* Zn vacancy with added H near the interface of amorphous Al2O3 on ZnO(11-20), 2.3 Å into the ZnO from interface 1: hybrid DFT (HSE06) (remark: one site in one model; shallow levels aren't counted) stable charge state at the VBM of ZnO 2 e, stable charge state at the CBM of ZnO -1 e